Simulation summary

Crystal	Case	Method	Remark	+1/-1 CTL relative to the GaAs VBM [eV]
H interstitial near where pseudomorphic Al0.25Ga0.75As meets the (001) face of GaAs	in the GaAs, 0.1 Å from interface 1, relaxed at charge +1 with bonds to 1 As + 1 Ga and at charge -1 with bonds to 1 Ga	TASK	one site in one model; the same calculation in HSE06 missed its lab check	0.77